DFT results

formula & system & method & remark & ¹⁷O quadrupole coupling C_Q (eQV_zz/h) [MHz] \\
\hline
amorphous InGaZnO4 of low density (4.75 g/cm³) & O atom (bonded to 1 In and 3 Zn; 2.89 Å from the defect) at interstitial H (charge -1; as a hydroxyl; nearest metals Zn at 2.4 Å, Zn at 2.4 Å, Zn at 2.5 Å, Zn at 2.5 Å and Ga at 2.6 Å) & HSE06 on r2SCAN geometries & such values missed their lab check; a learned potential made the glass; it may ionize in a larger cell; metals trap two of the electrons, and in HSE06 such forms are almost never as stable as charge +1 & 0.97 \\